{"formula": "tetragonal Cs5InP4Se12", "sg": "P42/m", "xc": "r2SCAN+rVV10", "mean net atomic charge of Cs from Bader analysis [e]": 0.81, "mean net atomic charge of In from Bader analysis [e]": 1.22, "mean net atomic charge of P from Bader analysis [e]": 0.44, "mean net atomic charge of Se from Bader analysis [e]": -0.59}
{"formula": "monoclinic Cu2S3Sr2", "sg": "C2/m", "xc": "r2SCAN", "mean net atomic charge of Sr from Bader analysis [e]": 1.50, "mean net atomic charge of Cu from Bader analysis [e]": 0.42, "mean net atomic charge of S from Bader analysis [e]": -1.28}